Calculated properties

According to DFT-r2SCAN, calcite-type InBO3 [R-3c, #167] has a density-of-states mass of the electrons of 0.45 mₑ, an electron mass in the lightest direction of 0.39 mₑ, an electron mass in the heaviest direction of 0.63 mₑ, an electrons' distance to the next band at their edge of 3.58 eV, a density-of-states mass of the holes of 6.53 mₑ and a hole mass in the lightest direction of 1.39 mₑ. According to r2SCAN+rVV10, InGeAsO6 [P312, #149] has a density-of-states mass of the electrons of 0.25 mₑ, an electron mass in the lightest direction of 0.25 mₑ, an electron mass in the heaviest direction of 0.27 mₑ, an electrons' distance to the next band at their edge of 4.05 eV, a density-of-states mass of the holes of 15.20 mₑ and a hole mass in the lightest direction of 1.91 mₑ.